* TbAu2Al2(100) slab (#129): r2SCAN meta-GGA E_surf 1.39 J m-2
* Ba7NiTa16O48 (C2), no spin: B3LYP average volume per atom 15.9 Å^3/atom
* Sr2Mg(BO3)2 (#12): an estimate of Ce³⁺'s light (r2SCAN+U ΔSCF and a learned potential's force constants, scaled to measurement) predicted energy of the 5d–4f luminescence of Ce³⁺ 2.83 eV
* MgCdSe2 (#115): r2SCAN+rVV10, without spin-orbit coupling, averaged at 300 K, over all directions direction-averaged hole mass 0.99 m0
* Na3Ca3AlSb4 (#186): r2SCAN+rVV10 modulus of rigidity (G) 18 GPa, tensile modulus 46 GPa
* CaZnSi (P-6m2), (0001) surface: r2SCAN meta-GGA (remark: on (0001), next to Ca and Si) E_ads(dissociated H2, adjacent fragments, r2SCAN) -0.79 eV
* Nb3Tc (P4/mmm): RPBE E_ads(N) from RPBE -1.65 eV
* Ti3V2Ge3(0001) slab (#193): r2SCAN meta-GGA (remark: on (0001), N next to Ti and V, H to Ti) dissociation barrier of adsorbed NH3 (r2SCAN) 0.68 eV, E_ads(dissociated NH3, adjacent fragments, r2SCAN) -2.78 eV, DFT-r2SCAN transition-state energy for bond cleavage in NH3 -0.439 eV
* ZrAsTe (#71): r2SCAN+rVV10 formation energy of the most stable exchange antisite pair 1.08 eV
* Pt15OsSe16 (Fmm2): r2SCAN meta-GGA computed E_gap 0.06 eV
* K2SrSnTe4 (#18): HSE06 hybrid DFT computed min. direct gap 1.58 eV, computed electronic band gap Eg with SOC included 1.50 eV
* La2Rh2In (#15): r2SCAN meta-GGA magnetic moment 0.00 μB per atom